Simulation summary

Calculations on a free-standing (111) film of 5 cation layers cut from cubic P-43m HfO2 (at -4.5% biaxial strain, bare, held to its symmetry) with r2SCAN+rVV10 (remark: this method missed its lab check; keeps its phase only while its symmetry is held) yield a bulk-referenced out-of-plane strain between cation planes 1 and 2 (labeled from the face with positive bound polarization charge) of -2.9 %, a bulk-referenced out-of-plane strain between cation planes 2 and 3 (labeled from the face with positive bound polarization charge) of -0.7 %, a bulk-referenced out-of-plane strain between cation planes 3 and 4 (labeled from the face with positive bound polarization charge) of -0.6 % and a bulk-referenced out-of-plane strain between cation planes 4 and 5 (labeled from the face with positive bound polarization charge) of -0.9 %.

Calculations on a freestanding Hf0.5Zr0.5O2 membrane with (100) faces and 8 cation layers, derived from the tetragonal P42/nmc polymorph (indices in the a, b, c = 3.6, 3.6, 5.2 Å setting, Hf/Zr alternating plane by plane, after adsorption of 1 H2O per side per 37 Å² cell) with r2SCAN+rVV10 (remark: not checked against measurements; it may have no barrier to the lower form; sensitive to the arrangement of H; only metastable) yield a relaxation of the metal-layer spacing d_1,2 compared with the bulk crystal (first layer on the side with the higher vacuum energy level) of -8.6 %, a relaxation of the metal-layer spacing d_2,3 compared with the bulk crystal (first layer on the side with the higher vacuum energy level) of 4.5 %, a relaxation of the metal-layer spacing d_3,4 compared with the bulk crystal (first layer on the side with the higher vacuum energy level) of -1.1 %, a relaxation of the metal-layer spacing d_4,5 compared with the bulk crystal (first layer on the side with the higher vacuum energy level) of 2.4 %, a relaxation of the metal-layer spacing d_5,6 compared with the bulk crystal (first layer on the side with the higher vacuum energy level) of -5.0 % and a relaxation of the metal-layer spacing d_6,7 compared with the bulk crystal (first layer on the side with the higher vacuum energy level) of 12.3 %.